First-principles data

GGA-PBEsol predicts that the (11-20) face of Ni6Fe in #148 (9.8 Å film) has a N(E) within ~0.2 eV of EF of 1.320 states/eV per atom, a degree of spin polarisation around EF of -73.17 % and a highest spin magnetic moment among all atomic sites of 2.860 μB.
GGA-PBEsol gives the (0001) surface of BaMg3 in P63/mmc (5.4 Å film) (remark: doubtful) a N(E) within ~0.2 eV of EF of 0.731 states/eV per atom.
r2SCAN+SOC gives the (11-20) surface of TaAl in P63/mmc (8.7 Å film) (remark: doubtful) a N(E) within ~0.2 eV of EF of 0.619 states/eV per atom.
r2SCAN+rVV10 gives the (110) surface of V2NiCu in P4/mmm (7.0 Å film) a N(E) within ~0.2 eV of EF of 1.116 states/eV per atom.
r2SCAN+rVV10 predicts that the (100) face of MnNb2Si2 in #127 (9.5 Å film) (remark: not the ground state) has a N(E) within ~0.2 eV of EF of 0.694 states/eV per atom, a degree of spin polarisation around EF of 1.21 % and a highest spin magnetic moment among all atomic sites of 3.820 μB.
r²SCAN gives the (110) face of BiZr2Sc in #63 (8.3 Å film) a N(E) within ~0.2 eV of EF of 1.217 states/eV per atom.
r2SCAN+D3(BJ)-ATM gives the (110) surface of SrCd2 in Imma (8.5 Å film) a N(E) within ~0.2 eV of EF of 0.671 states/eV per atom.
r²SCAN predicts that a film, in (110) orientation, of AlCuNiIr (about 8 Å thick) has a N(E) within ~0.2 eV of EF of 0.660 states/eV per atom.
GGA-PBEsol predicts that the (010) face of Sn2GaAu2 in #36 (6.5 Å film) has a N(E) within ~0.2 eV of EF of 0.283 states/eV per atom.
GGA-PBEsol gives the (001) surface of Ta4Nb in I4/m (9.8 Å film) a N(E) within ~0.2 eV of EF of 0.810 states/eV per atom.
DFT-LDA predicts that the (10-10) face of Al3CoSc2 in #194 (13.6 Å film) has a N(E) within ~0.2 eV of EF of 0.731 states/eV per atom.
WC gives the (010) face of GaPd2Sr2 in #15 (11.9 Å film) a N(E) within ~0.2 eV of EF of 0.504 states/eV per atom.
HSE predicts that the (100) face of GaRh2V in #139 (3.9 Å film) has a N(E) within ~0.2 eV of EF of 0.366 states/eV per atom, a degree of spin polarisation around EF of 49.60 % and a highest spin magnetic moment among all atomic sites of 1.865 μB.
GGA-PBEsol gives Zn4Ag in #71 a N(E) within ~0.2 eV of EF of 0.242 states/eV per atom.
GGA-PBEsol gives the (10-11) face of Ni2Co3 in #166 (4.2 Å film) a N(E) within ~0.2 eV of EF of 1.242 states/eV per atom, a degree of spin polarisation around EF of -74.14 % and a highest spin magnetic moment among all atomic sites of 1.865 μB.
MGGAC predicts that the (001) surface of TiNb2Si6 in C222 (19.7 Å film) has a N(E) within ~0.2 eV of EF of 0.470 states/eV per atom.
GGA-PBEsol gives a film, in (100) orientation, of NiPt2Fe (about 9 Å thick, with Mn for the outermost Fe) a N(E) within ~0.2 eV of EF of 0.997 states/eV per atom, a degree of spin polarisation around EF of -28.23 % and a highest spin magnetic moment among all atomic sites of 3.974 μB.
GGA-PBEsol predicts that a film, in (010) orientation, of Pd2Nb (about 10 Å thick, with Ag for the outermost Pd) has a N(E) within ~0.2 eV of EF of 0.787 states/eV per atom.
r²SCAN predicts that the (110) face of Au5Pt4 in #139 (6.0 Å film) has a N(E) within ~0.2 eV of EF of 0.809 states/eV per atom.
r2SCAN+D4+SOC gives the (001) face of Bi5Se8 in #216 (6.0 Å film) a N(E) within ~0.2 eV of EF of 0.403 states/eV per atom.
r²SCAN gives the (001) face of ZrZn2Ge2 in #63 (5.7 Å film) (remark: doubtful) a N(E) within ~0.2 eV of EF of 0.513 states/eV per atom.
r2SCAN+D3(BJ)-ATM predicts that the (110) face of Zr2O in #58 (11.4 Å film) has a N(E) within ~0.2 eV of EF of 0.671 states/eV per atom.
r2SCAN+rVV10 gives Zr2Pd3NiAl2 in P3m1 a N(E) within ~0.2 eV of EF of 0.597 states/eV per atom.
r²SCAN gives VBaN3 in #63 a N(E) within ~0.2 eV of EF of 0.179 states/eV per atom.